LDA gives the (010) surface of Cd₂HgSTe₂ in Imm2, No. 44 (8.9 Å slab) a surface energy per unit area of 0.3 J m-2.

LDA (VWN) predicts that the (110) surface of Pd in Fm-3m (6.9 Å film) (remark: doubtful: it includes the strain energy of another functional's geometry) has a surface energy per unit area of 2.2 J m-2. In experiments on Pd (fcc, Fm-3m), the mean surface energy is 2.1 J/m².

GGA-PBEsol predicts that the (112̄0) surface of PtSeTe in P3m1, No. 156 (5.9 Å slab) has a calculated bandgap of 0.0 eV.

PBEsol+D3(BJ) gives a 2D sheet of Bi₃SbTe₆ in Cm, No. 8 (2 layers thick) a cleavage energy E_cl of 0.8 J m-2.

PBE0@PBE gives a sheet of Sb2Se2Te in R3m (3 layers) a calculated bandgap of 0.6 eV.

mBJ gives the neutral Si_C defect (next to 3 Si and 1 Ti) in TiSiC₂ in P6₃mc, No. 186 (32 atoms per supercell) a calculated widest band gap in the vicinity of the Fermi level of 0.659 eV and a calculated electronic gap between occupied and empty levels of 0.659 eV.

LDA predicts that RbKSn2O3 in R-3m has an elastic Debye temperature θ_D of 263.4 K.

r²SCAN predicts that the (112̄0) surface of TaNbC₂ in P6̄m2, No. 187 (7.4 Å slab) has a surface energy per unit area of 2.5 J m-2.

GGA-PBEsol gives Si substituting for B in calcite-type GaBO3 in R-3c (1 in 8) a calculated widest band gap in the vicinity of the Fermi level of 3.705 eV and a calculated electronic gap between occupied and empty levels of 0.000 eV.

RPBE gives the neutral In_Ca defect in CaIn₂As₂ in P6₃/mmc, No. 194 (30 atoms per supercell) (remark: doubtful: the moment doesn't fit the electron count, so bands are partly filled on this k-mesh) a total spin magnetic moment of the cell of 0.505 μB and a highest spin moment of any atom of 0.081 μB.

GGA-PBE predicts that Ge substituting for Al in AgCuNiAl in F-43m (1 in 8) has a mean density of states in a window of roughly ±0.4 eV centred on E_F of 0.411 states/eV per atom.

r²SCAN+rVV10 gives lanthanum hexaboride in Pm3̄m, No. 221 (remark: doubtful) a mean density of states in a window of roughly ±0.4 eV centred on E_F of 0.127 states/eV per atom.